Calculated properties

| formula | system | theory | remark | standard reduction potential vs SHE [V] |
|---|---|---|---|---|
| the aqueous half-reaction [Cu(H3SiO4)2(H2O)3] + e⁻ ⇌ [Cu(H3SiO4)2]⁻ + 3 H2O | ligand, in any protonation state: silicate | ωB97M-V/SMD//B3LYP-D4 with 12 explicit outer waters | the method's mean absolute error on like measurements is 0.19 V | 0.05 |
| [Co(C5H7O2)(H2O)4]²⁺ + e⁻ ⇌ [Co(C5H7O2)(H2O)4]⁺ couple (aq) | ligand, in any protonation state: acetylacetonate | r2SCAN-D4/SMD//B3LYP-D4 with no outer waters and a literature proton hydration energy | the same calculation in ωB97M-V/SMD missed its lab check; the method's mean absolute error on like measurements is 0.26 V | 0.98 |
| aqueous half-reaction [VOF(OH)2] + H2O + e⁻ ⇌ [VOF(OH)2(H2O)]⁻ | - | r2SCAN-D4/SMD//B3LYP-D4 with 12 explicit outer waters | the method's mean absolute error on like measurements is 0.30 V; a species often fell apart among outer waters | 0.11 |
| half-reaction [WOF4(H2O)](aq) + H⁺(aq) + e⁻ ⇌ [WF4(OH)(H2O)](aq) | - | ωB97M-V/SMD//B3LYP-D4 with no outer waters | this method missed its lab check; the method's mean absolute error on like measurements is 0.49 V | -0.49 |
| the aqueous half-reaction [Ru(NH3)2(H2O)4]⁴⁺ + e⁻ ⇌ [Ru(NH3)2(H2O)4]³⁺ | - | ωB97M-V/SMD//B3LYP-D4 with 12 explicit outer waters | the method's mean absolute error on like measurements is 0.19 V | 2.12 |
| aqueous half-reaction [Co(C10H12N2O8)]⁻ + H2O + e⁻ ⇌ [Co(C10H12N2O8)(H2O)]²⁻ | ligand, in any protonation state: ethylenediaminetetraacetate | r2SCAN-D4/SMD//B3LYP-D4 with 12 explicit outer waters | the method's mean absolute error on like measurements is 0.30 V | -0.13 |
| half-reaction [WO2F2(OH)(H2O)]⁻(aq) + e⁻ ⇌ [WOF2(OH)3]²⁻(aq) | - | PBE0-D3(BJ)/SMD//B3LYP-D4 with no outer waters and a literature proton hydration energy | the same calculation in ωB97M-V/SMD missed its lab check; the method's mean absolute error on like measurements is 0.38 V | -1.29 |
| aqueous reduction reaction [Cu(C5H8NO2)(H2O)3]⁺ + e⁻ ⟶ [Cu(C5H8NO2)(H2O)] + 2 H2O | ligand, in any protonation state: L-prolinate | ωB97M-V/SMD//B3LYP-D4 with 12 explicit outer waters | the method's mean absolute error on like measurements is 0.19 V | -0.26 |